DFT results

When CdCsAs in P4/nmm is calculated with PET-MAD-S 1.6 (machine-learned potential), the second-order elastic constant C44 is 11.34 GPa, the isotropic Poisson ratio (VRH) is 0.227, the longitudinal wave velocity of the polycrystalline aggregate is 2.604 km s⁻¹, the shear sound speed (polycrystalline) is 1.547 km s⁻¹ and the θ_D from elastic constants is 160.8 K.

We ran PET-OMat-S (machine-learned potential) on Nb₂TaTi in F-43m and found that its bulk modulus is 147 GPa.

When In₂Te in Cmcm (biaxial ε_∥ = -1%, (100) plane) is calculated with r²SCAN, the longest Te–neighbour distance in the first coordination sphere is 3.160 Å and the out-of-plane strain ε_⊥ for the (100) orientation is 0.761 %.

When InGeBiS in P3m1 is calculated with PET-OMAD-S+D3(BJ) (machine-learned potential), the lowest ω_opt(Γ) (< 0 if imaginary) is 41.82 cm⁻¹.